Within GGA-PBEsol, cubic BaPbZrNbO₆ (No. 216) is found to have a density of states within about 0.4 eV of the Fermi level of 0.281 states/eV per atom.